| compound | space group | case | functional | remark | result |
|---|---|---|---|---|---|
| the gas-phase dissociative ionization e⁻ + SiMe3(OtBu) → SiMe3 + OtBu⁺ (rearranged) + 2 e⁻ | - | - | CCSD(T)//ωB97X-D3(BJ) | not checked against measurements | thermochemical threshold energy at 0 K 11.08 eV |
| In-Ga-Zn oxide (amorphous, 3:1:2 metal atomic ratio) | - | O atom (bonded to 4 In; 2.36 Å from the defect) at interstitial H (charge +1; as a hydroxyl; nearest metals Ga at 2.3 Å, In at 2.7 Å, In at 2.7 Å, In at 2.9 Å and In at 2.9 Å) | r²SCAN | such values missed their lab check; a learned potential made the glass; includes a lasting rearrangement of the glass | quadrupole coupling C_Q of ¹⁷O -2.91 MHz; field-gradient asymmetry η 0.59 |
| F$_{2}$ adsorbed on the hydroxylated bixbyite In$_{2}$O$_{3}$ (111) surface (3.4 bridging OH nm⁻²) | - | molecular adsorption, coverage 0.56 nm⁻² | HSE06-D3//r2SCAN+rVV10 | not checked against measurements; partly dissociated, with a bond stretched by over 18%; at best metastable, as a reacted form is lower in r2SCAN+rVV10 | adsorption energy (negative if bound) 0.00 eV |
| hafnon (hafnium orthosilicate) | - | $\mathrm{Al_{Si}}$–$\mathrm{Si_{Hf}}$ pair, charge state -2, C1 symmetry | RPBE at r2SCAN's lattice | - | mean distance from Al to 4 O neighbours (for the defect's Al) 1.734 Å |
| Rh at the Σ9 (114)[1-10] symmetric tilt grain boundary in bcc Mo | - | substituting for Mo 1.5 Å from the boundary plane, one solute atom per 0.84 nm² | r²SCAN | this method missed its lab check | segregation energy from a substitutional site in bulk Mo (negative if bound) -0.90 eV |
| W diffusion along the Σ7 (21-30)[0001] symmetric tilt grain boundary in hcp Ru | - | - | r²SCAN | this method missed its lab check; may depend on the cell's width | migration barrier of the W interstitial or interstitialcy (along [4-510]) 4.08 eV |
| aqueous cleavage of the Si-O bond of Si(OH)2F-OH by F⁻ with NH4⁺ | - | associative reaction path, 1 M etchant as a preformed complex, 3 added explicit waters | B3LYP-D4/C-PCM | this method missed its lab check | Gibbs energy rise at 25 °C (between the two points that set ωB97M-V's barrier) 45.6 kJ/mol |
| one B atom on suspended monolayer hexagonal BN with a tetravacancy of one N and its three bonded neighbours | - | - | RPBE-D3(0) on r2SCAN+rVV10 geometries | barely checked against measurements | binding energy (at its deepest site, against the free atom, positive if bound) 9.57 eV; energy relative to an adatom on the pristine sheet (at its deepest site) -9.01 eV |
| Si2CN4 | Aea2 | In on C's site | r2SCAN with HSE06 band edges + a polaron self-interaction correction | such peaks were too low in GaN; this method missed its lab check on levels | emission peak if radiative (electron capture at charge 0) 3.04 eV |
| Pca2_1 HfO$_{2}$ (001) slab in vacuum (8 cation layers) | - | polarization along the c axis, (1×2) surface cell, 1 O²⁻ added to the positive side and 1 removed from the negative side per 52 Å² | one-shot HSE06 on r2SCAN+rVV10 orbitals and geometries | not checked against measurements; the k-mesh can miss a band edge | electron affinity (from the bulk band edge, polarization's negative face) 2.49 eV |
| inward diffusion of N at the stepped Ir(211) surface | - | the most weakly bound atom of an adsorbed layer of 5.5 N atoms/nm² (4 per cell), with the others left on the surface, from its most stable site up to 2.15 Å deep to that 2.15 to 4.3 Å deep | BEEF-vdW on rescaled rev-vdW-DF2 geometries | not checked against measurements | overall barrier (without zero-point energy) 2.38 eV |
| indium gallium zinc oxide | - | lattice O atom given an initial recoil energy, layered, Ga/Zn-ordered structure, axes b < a < c, bonded to 1 Ga and 3 In, 182-atom cell at 0 K, kicked along [-1 0.76 0.51], 20° from pointing at a bonded neighbour, on a line that passes 0.8 Å from the In atom 2.1 Å ahead | r2SCAN molecular dynamics | this method missed its lab check in oxides; may be off, as a trajectory didn't conserve energy well; may depend on the k-points and the cell's size; from the kinematics of one head-on collision with a free atom | minimum Xe ion energy to give the threshold recoil (for any lasting damage) 73.3 eV; minimum electron energy to give the threshold recoil (for any lasting damage) 177 keV |
| non-passivated (11$\bar{2}$0) surface of 4H-SiC | - | O atom (bonded to C, and to Si of the surface) of intact adsorbed acetic acid, adsorbate coverage of 0.93 per nm² | PBEsol ΔSCF on r2SCAN+rVV10 geometries | at best metastable, as a reacted form is lower | core-level O 1s binding energy (from the vacuum level of the adsorbate-free surface, calibrated to one measured line) 536.91 eV |
| Nb | Im-3m | Fe on Nb's site at the top of the slip by 1/2[1-11] on (110) | r²SCAN | - | magnetic moment of Fe (on the site nearest the fault plane) 2.34 μB; magnetic moment of Fe (far from the fault) 2.13 μB |
| Ir(111)/Pca2_1-Hf$_{0.5}$Zr$_{0.5}$O$_{2}$(111)/Ir(111) junction in short circuit | - | 6 cation planes thick, ordered alloy, fcc Ir strained to fit the film, abrupt single-domain model, polarization counted from cubic fluorite, polarized from bottom to top, with one O vacancy just under cation plane 3 from the bottom (by its place in the cubic fluorite), on a site that is fourfold in the bulk, one per 45 Å², neutral cell | r2SCAN+rVV10 | not checked against measurements | distance from the emptied site to the nearest Zr (after relaxation) 2.24 Å; distance from the emptied site to the nearest O (after relaxation) 2.02 Å; distance from the emptied site to the nearest Hf (after relaxation) 2.31 Å |
| the reaction PtF3* → PtF2* + F* on Pt(111) | - | - | rev-vdW-DF2 | - | Pt-F distance in the transition state (breaking bond) 2.33 Å; magnitude of the transition state's imaginary frequency (rigid slab) 95 cm-1; net Bader charge on the adsorbate in the transition state -0.91 e; zero-point correction to the forward barrier -0.03 eV |